{"formula": "hexagonal BaYO4B", "sg": "P-62m, no. 189", "xc": "r2SCAN", "magnetic moment per atom [μ_B/atom]": 0.00}
{"formula": "monoclinic Cr5Mg2C3", "sg": "P2_1/m, no. 11", "xc": "r2SCAN", "average volume per atom [Å³ per atom]": 11.7}
{"formula": "tetragonal IrCo2O4", "sg": "P-4m2, no. 115", "xc": "r2SCAN+U", "crystal density [g/cm3]": 8.06, "energy above the convex hull of competing phases [meV/atom]": 121}
{"formula": "(1 1 0) tetragonal NbMnN surface", "sg": "P4/nmm, no. 129", "xc": "r2SCAN", "surface energy [J m⁻²]": 1.50}
{"formula": "(2 1 0) cubic WKO3 surface", "sg": "Pm-3m, no. 221", "xc": "r2SCAN", "surface energy [J m⁻²]": 1.34}
{"formula": "tetragonal NiSb2Te5", "sg": "I4/mmm, no. 139", "xc": "r2SCAN+rVV10", "average volume per atom [Å³ per atom]": 27.3}
{"formula": "Mn2Cu", "sg": "I4/mmm", "case": "(001) surface", "xc": "r2SCAN", "surface energy [J m⁻²]": 2.10}
{"formula": "monoclinic Sn5Co2", "sg": "C2/c, no. 15", "xc": "r2SCAN", "crystal density [g/cm3]": 8.46, "energy above the convex hull of competing phases [meV/atom]": 179, "E_coh per atom [eV atom⁻¹]": 3.50, "electronic density of states at the Fermi level N(EF) [per eV per atom]": 0.51}
{"formula": "monoclinic Cs3SiTe3", "sg": "C2/m, no. 12", "xc": "HSE06", "calculated Eg (direct) [eV]": 2.71}
{"formula": "monoclinic AlCuTeSe", "sg": "Cc, no. 9", "case": "light: 520, lifetime: 1, gap: HSE06, bands: semilocal", "xc": "HSE06, with r2SCAN's spin-orbit correction", "calculated band-gap energy (Eg) in the PV cell [eV]": 2.11}
{"formula": "monoclinic MoSn2O7", "sg": "P2_1, no. 4", "xc": "r2SCAN+rVV10", "average volume per atom [Å³ per atom]": 12.0}
{"formula": "(1 0 2) tetragonal AlCd2LiTe4 surface", "sg": "I-4, no. 82", "xc": "r2SCAN", "remark": "may be polar", "surface energy [J m⁻²]": 0.42}
{"formula": "tetragonal SnTi2O4", "sg": "P-4, no. 81", "xc": "r2SCAN+U+rVV10", "remark": "the magnetic order is undecided", "magnetic moment per atom [μ_B/atom]": 0.03}
{"formula": "Ti2SnO5", "sg": "Pbca", "xc": "r2SCAN+rVV10", "average volume per atom [Å³ per atom]": 12.3}
{"formula": "orthorhombic AgYSrTe3", "sg": "Pnma, no. 62", "xc": "r2SCAN+rVV10", "magnetic moment per atom [μ_B/atom]": 0.00}
{"formula": "monoclinic Cr3PoTe3", "sg": "Cm, no. 8", "xc": "r2SCAN", "magnetic anisotropy field μ₀H_K calculated self-consistently with r²SCAN [T]": 4.3, "self-consistent magnetic hardness factor κ at the r2SCAN level": 1.81, "upper bound on the magnetic energy product calculated self-consistently with r²SCAN [kJ/m³]": 84, "r²SCAN-calculated μ_0M_s [T]": 0.65}